{"formula": "Au_5 cluster on the bare (0001) surface of θ-TaN with Ta as the outermost layer", "case": "lowest-energy structure found, unreacted with the surface", "xc": "PBEsol", "remark": "the same calculation in r2SCAN+rVV10 missed its lab check", "binding energy per atom against isolated adatoms (positive if bound) [eV]": 0.00, "energy to detach one atom as an isolated adatom [eV]": 0.02, "energy per atom relative to the bulk metal [eV]": -0.87, "binding energy per atom against free atoms (positive if bound) [eV]": 4.60, "energy to split into adsorbed clusters of 3 and 2 atoms [eV]": 0.03}
{"formula": "Ta_4 adsorbed on a 2D h-BN monolayer", "case": "lowest-energy structure found, unreacted with the surface", "xc": "HSE06+D3(BJ)//r2SCAN+rVV10", "remark": "the same calculation in r2SCAN+rVV10 missed its lab check", "binding energy per atom against isolated adatoms (positive if bound) [eV]": 3.68, "binding energy per atom against free atoms (positive if bound) [eV]": 4.31, "energy to split into adsorbed clusters of 2 and 2 atoms [eV]": 6.58}
{"formula": "titanium cluster (n = 3) on a bare AlN(10-10) substrate", "case": "lowest-energy structure found, unreacted with the surface", "xc": "PBEsol", "remark": "the same calculation in r2SCAN+rVV10 missed its lab check; its magnetic state differs between methods; the flat form isn't level", "binding energy per atom against isolated adatoms (positive if bound) [eV]": 0.48, "energy per atom relative to the bulk metal [eV]": 0.99, "binding energy per atom against free atoms (positive if bound) [eV]": 4.84}
{"formula": "cluster of 2 Rh atoms on a single layer of 1T-HfS2", "case": "lowest-energy isomer located, incl. any surface reaction", "xc": "HSE06+D3(BJ)//r2SCAN+rVV10", "remark": "the same calculation in r2SCAN+rVV10 missed its lab check; it reacts with the surface, and a lower structure may well be missing", "binding energy per atom against isolated adatoms (positive if bound) [eV]": 0.53, "binding energy per atom against free atoms (positive if bound) [eV]": 4.47}
{"formula": "supported Ru_4 cluster on a graphene sheet", "case": "lowest-energy structure found, unreacted with the surface", "xc": "r2SCAN+rVV10", "remark": "this method missed its lab check", "binding energy per atom against isolated adatoms (positive if bound) [eV]": 1.73, "energy to detach one atom as an isolated adatom [eV]": 2.96, "energy per atom relative to the bulk metal [eV]": 3.53, "binding energy per atom against free atoms (positive if bound) [eV]": 3.14, "energy to split into adsorbed clusters of 2 and 2 atoms [eV]": 3.64}
{"formula": "3-atom W cluster on Ru(0001), with a full layer of H in fcc hollows", "case": "lowest-energy isomer located, incl. any surface reaction", "xc": "r2SCAN+rVV10", "remark": "this method missed its lab check; it reacts with the surface, and a lower structure may well be missing", "binding energy per atom against isolated adatoms (positive if bound) [eV]": 1.62, "energy per atom relative to the bulk metal [eV]": 1.52, "binding energy per atom against free atoms (positive if bound) [eV]": 6.83}
{"formula": "a 3-atom Al cluster on bare β-Si3N4(0001)", "case": "lowest form found, unreacted with the surface", "xc": "r2SCAN+rVV10", "remark": "this method missed its lab check; the program warned about an electronic state; the surface is metastable, as it has a lower form", "binding energy per atom against isolated adatoms (positive if bound) [eV]": -0.46, "energy to detach one atom as an isolated adatom [eV]": 0.20}
{"formula": "6-atom indium nucleus on the surface of monolayer WSe2", "case": "lowest-energy structure found, unreacted with the surface", "xc": "HSE06+D3(BJ)//r2SCAN+rVV10", "remark": "the same calculation in r2SCAN+rVV10 missed its lab check", "binding energy per atom against isolated adatoms (positive if bound) [eV]": 0.81, "binding energy per atom against free atoms (positive if bound) [eV]": 1.91, "energy to split into adsorbed clusters of 4 and 2 atoms [eV]": 1.39}
{"formula": "palladium cluster (n = 6) on a bare GaN(10-10) substrate", "case": "lowest-energy structure found, unreacted with the surface", "xc": "rev-vdW-DF2", "remark": "the same calculation in r2SCAN+rVV10 missed its lab check; a larger cell may hold a lower, longer shape", "binding energy per atom against isolated adatoms (positive if bound) [eV]": 0.53, "energy to detach one atom as an isolated adatom [eV]": 0.79, "energy per atom relative to the bulk metal [eV]": 0.79, "binding energy per atom against free atoms (positive if bound) [eV]": 3.24, "energy to split into adsorbed clusters of 4 and 2 atoms [eV]": 1.43, "energy to split into adsorbed clusters of 3 and 3 atoms [eV]": 1.72}
{"formula": "a 4-atom Al cluster on bare InP(110)", "case": "lowest form found, unreacted with the surface", "xc": "HSE06+D3(BJ)//r2SCAN+rVV10", "remark": "the same calculation in r2SCAN+rVV10 missed its lab check; may include a change of the surface itself; rests on an intact structure that is metastable against reacting with the surface; the flat form isn't level", "binding energy per atom against isolated adatoms (positive if bound) [eV]": 0.53, "binding energy per atom against free atoms (positive if bound) [eV]": 3.06, "energy to split into adsorbed clusters of 2 and 2 atoms [eV]": 1.46}
{"formula": "a 4-atom Ag cluster on hydroxylated α-Al2O3(0001), with 15.3 bridging OH per nm²", "case": "lowest form found, unreacted with the surface", "xc": "HSE06+D3(BJ)//r2SCAN+rVV10", "remark": "the same calculation in r2SCAN+rVV10 missed its lab check", "binding energy per atom against isolated adatoms (positive if bound) [eV]": 0.99, "binding energy per atom against free atoms (positive if bound) [eV]": 1.52, "energy to split into adsorbed clusters of 2 and 2 atoms [eV]": 0.83}
{"formula": "a 4-atom Ti cluster on bare ZrN(100)", "case": "lowest form found, unreacted with the surface", "xc": "PBEsol", "remark": "the same calculation in r2SCAN+rVV10 missed its lab check; its magnetic state differs between methods", "binding energy per atom against isolated adatoms (positive if bound) [eV]": 1.15, "energy to detach one atom as an isolated adatom [eV]": 2.29, "energy per atom relative to the bulk metal [eV]": 0.81, "binding energy per atom against free atoms (positive if bound) [eV]": 5.01, "energy to split into adsorbed clusters of 2 and 2 atoms [eV]": 2.10}
{"formula": "platinum cluster containing 6 atoms, supported on aluminum(111)", "case": "lowest-energy structure found, unreacted with the surface", "xc": "RPBE", "remark": "the same calculation in r2SCAN+rVV10 missed its lab check; a larger cell may hold a lower, longer shape; rests on an intact structure that is metastable against reacting with the surface; a cluster reacted with the surface in this method", "binding energy per atom against isolated adatoms (positive if bound) [eV]": -0.04, "energy to detach one atom as an isolated adatom [eV]": -0.24, "energy per atom relative to the bulk metal [eV]": -0.77, "binding energy per atom against free atoms (positive if bound) [eV]": 5.60, "energy to split into adsorbed clusters of 3 and 3 atoms [eV]": -0.67}
{"formula": "2-atom tungsten nucleus on the surface of monolayer MoTe2", "case": "lowest-energy structure found, unreacted with the surface", "xc": "r2SCAN+rVV10", "remark": "this method missed its lab check; an atom lies within the surface; includes the cost of raising sunken adatoms to the surface; rests on an intact structure that is metastable against reacting with the surface", "binding energy per atom against isolated adatoms (positive if bound) [eV]": -2.09, "energy to detach one atom as an isolated adatom [eV]": -4.18}
{"formula": "a 3-atom Ir cluster on 4H-SiC(0001), with one H on each top Si atom", "case": "lowest form found, including any reaction with the surface", "xc": "PBEsol", "remark": "the same calculation in r2SCAN+rVV10 missed its lab check; it reacts with the surface, and a lower structure may well be missing", "binding energy per atom against isolated adatoms (positive if bound) [eV]": 0.75, "energy per atom relative to the bulk metal [eV]": 1.71, "binding energy per atom against free atoms (positive if bound) [eV]": 6.67}
{"formula": "Au_2 cluster on low-cristobalite SiO2(101) with 4.9 single silanol groups per square nanometre", "case": "lowest-energy structure found, unreacted with the surface", "xc": "rev-vdW-DF2", "remark": "the same calculation in r2SCAN+rVV10 missed its lab check", "binding energy per atom against isolated adatoms (positive if bound) [eV]": 1.37, "energy to detach one atom as an isolated adatom [eV]": 2.75, "energy per atom relative to the bulk metal [eV]": 1.63, "binding energy per atom against free atoms (positive if bound) [eV]": 1.74}